Compound & Symmetry & Method & Density of states within about 0.4 eV of the Fermi level [states/eV per atom] \\
\hline
Ni5Cu4In2Sb & P3m1 & vdW-DF & 0.666 \\